formula; symmetry; theory; mean electron effective mass [m_e]
S1 Te1 W1; R3m, no. 160; HISS; 0.57